[harmonic transition-state theory on RPBE//rev-vdW-DF2] the reaction CH3CH(CH3)OH* → CH3CH(CH3)O* + H* on Ir(111) precovered with 1.9 (Cp) per nm², 1.61 nm² cell (remark: the layer has a lower arrangement that the search missed; may be too fast, as any rise to the separated fragments isn't counted; the reactant is unbound in this method, so this means little): log10 kf(200 °C) in s⁻¹ = 7.1, log10 kf(300 °C) in s⁻¹ = 8.0, log10 kf(400 °C) in s⁻¹ = 8.6